First-principles data

Q: What does r2SCAN meta-GGA give for B20 PtAl?
A: The crystallographic density Dx is 12.70 g/cm³, the decomposition energy ΔEd (compound minus competing phases) is -82 meV per atom, the atomization energy per atom is 5.75 eV atom⁻¹ and the total density of states (TDOS) at EF is 0.14 per eV per atom.
Experiment gives PtAl (P213) a density of 12.8 g/cm³ (X-ray).

Q: What does r²SCAN+U+rVV10 give for Co₂HfSnO₆ in Ibca, no. 73?
A: The crystallographic density Dx is 7.33 g/cm³.

Q: What does r2SCAN meta-GGA give for Mg₂ZnO₃ in R3m, no. 160?
A: The crystallographic density Dx is 3.80 g/cm³, the decomposition energy ΔEd (compound minus competing phases) is 79 meV per atom and the atomization energy per atom is 4.68 eV atom⁻¹.

Q: What does r2SCAN meta-GGA give for Mn₂Ga₆P in P2₁2₁2, no. 18?
A: The crystallographic density Dx is 6.21 g/cm³, the decomposition energy ΔEd (compound minus competing phases) is 63 meV per atom, the atomization energy per atom is 3.17 eV atom⁻¹ and the total density of states (TDOS) at EF is 0.29 per eV per atom.

Task: estimate the r2SCAN meta-GGA result for Li2(OH)Cl in Pnma.
Answer: crystallographic density Dx 1.49 g/cm³, decomposition energy ΔEd (compound minus competing phases) 3 meV per atom and atomization energy per atom 3.73 eV atom⁻¹

Task: estimate the r2SCAN meta-GGA result for Ti₃Fe₃GaGe₂ in P6̄2m, no. 189.
Answer: crystallographic density Dx 6.87 g/cm³, decomposition energy ΔEd (compound minus competing phases) 31 meV per atom, atomization energy per atom 4.73 eV atom⁻¹ and total density of states (TDOS) at EF 0.47 per eV per atom

Task: estimate the vdW-DF3-opt2 result for MgAl₂SbAsSe₄ in R3m, no. 160.
Answer: crystallographic density Dx 4.27 g/cm³ and decomposition energy ΔEd (compound minus competing phases) 41 meV per atom

Task: estimate the r²SCAN+rVV10 result for K₂GeO₂S in Cmcm, no. 63.
Answer: crystallographic density Dx 3.31 g/cm³ and atomization energy per atom 4.15 eV atom⁻¹

Q: What does r2SCAN meta-GGA give for InAl₃O₆ in P2₁/c, no. 14?
A: The crystallographic density Dx is 4.49 g/cm³, the decomposition energy ΔEd (compound minus competing phases) is 61 meV per atom and the atomization energy per atom is 5.91 eV atom⁻¹.

Q: What does HSE06 hybrid DFT give for Cu₅FeSc₆O₁₃ in P6̄m2, no. 187?
A: The crystallographic density Dx is 4.52 g/cm³ and the decomposition energy ΔEd (compound minus competing phases) is 7 meV per atom.

Task: estimate the r2SCAN meta-GGA result for SrSc₂IrO₆ in R3, no. 146.
Answer: crystallographic density Dx 6.42 g/cm³, decomposition energy ΔEd (compound minus competing phases) 111 meV per atom, atomization energy per atom 6.17 eV atom⁻¹ and total density of states (TDOS) at EF 0.19 per eV per atom

Task: estimate the r²SCAN+U result for double perovskite Nd₂CoMnO₆.
Answer: crystallographic density Dx 7.13 g/cm³ and decomposition energy ΔEd (compound minus competing phases) -65 meV per atom

Task: estimate the r²SCAN+U+rVV10 result for TiW₂O₇ in Imm2, no. 44.
Answer: crystallographic density Dx 6.86 g/cm³, decomposition energy ΔEd (compound minus competing phases) 69 meV per atom and total density of states (TDOS) at EF 0.12 per eV per atom

Q: What does r2SCAN meta-GGA give for B2 thorium monoantimonide?
A: The crystallographic density Dx is 10.09 g/cm³, the decomposition energy ΔEd (compound minus competing phases) is 164 meV per atom, the atomization energy per atom is 5.18 eV atom⁻¹ and the total density of states (TDOS) at EF is 0.50 per eV per atom.

Task: estimate the r2SCAN meta-GGA result for Ca₇Ni₁₃ in P6̄m2, no. 187.
Answer: crystallographic density Dx 5.49 g/cm³, decomposition energy ΔEd (compound minus competing phases) 23 meV per atom, atomization energy per atom 3.85 eV atom⁻¹ and total density of states (TDOS) at EF 0.59 per eV per atom

Q: What does r2SCAN meta-GGA give for Th₂Fe₃Pd₁₅ in P4/mmm, no. 123?
A: The crystallographic density Dx is 11.54 g/cm³, the decomposition energy ΔEd (compound minus competing phases) is 30 meV per atom, the atomization energy per atom is 4.82 eV atom⁻¹ and the total density of states (TDOS) at EF is 0.36 per eV per atom.

Q: What does r2SCAN meta-GGA give for KZn₂Po₂ in P1, no. 1?
A: The crystallographic density Dx is 6.08 g/cm³, the decomposition energy ΔEd (compound minus competing phases) is 54 meV per atom, the atomization energy per atom is 2.14 eV atom⁻¹ and the total density of states (TDOS) at EF is 0.03 per eV per atom.

Q: What does r²SCAN+U give for NiGaO₃ in P1̄, no. 2?
A: The crystallographic density Dx is 5.75 g/cm³ and the decomposition energy ΔEd (compound minus competing phases) is 75 meV per atom.

Task: estimate the r2SCAN meta-GGA result for CaBi₂SiO₆ in P1, no. 1.
Answer: crystallographic density Dx 6.72 g/cm³, decomposition energy ΔEd (compound minus competing phases) 22 meV per atom and atomization energy per atom 5.10 eV atom⁻¹

Q: What does r2SCAN meta-GGA give for Ba₄CuInBi₄ in Cm, no. 8?
A: The crystallographic density Dx is 6.49 g/cm³, the decomposition energy ΔEd (compound minus competing phases) is 67 meV per atom and the atomization energy per atom is 3.21 eV atom⁻¹.

Q: What does r2SCAN meta-GGA give for ScPd₂Ge in Fm3̄m, no. 225?
A: The crystallographic density Dx is 8.58 g/cm³, the decomposition energy ΔEd (compound minus competing phases) is 92 meV per atom, the atomization energy per atom is 4.81 eV atom⁻¹ and the total density of states (TDOS) at EF is 0.43 per eV per atom.

Task: estimate the r2SCAN meta-GGA result for cubic perovskite cesium magnesium fluoride.
Answer: crystallographic density Dx 4.82 g/cm³, decomposition energy ΔEd (compound minus competing phases) 48 meV per atom and atomization energy per atom 4.46 eV atom⁻¹

Task: estimate the r²SCAN+rVV10 result for SnSb₂Se₃S in Pnma, no. 62.
Answer: crystallographic density Dx 5.85 g/cm³, decomposition energy ΔEd (compound minus competing phases) 51 meV per atom and atomization energy per atom 3.20 eV atom⁻¹

Q: What does r²SCAN+U give for SrLa2MnO6 in Pnma?
A: The crystallographic density Dx is 6.18 g/cm³ and the decomposition energy ΔEd (compound minus competing phases) is 57 meV per atom.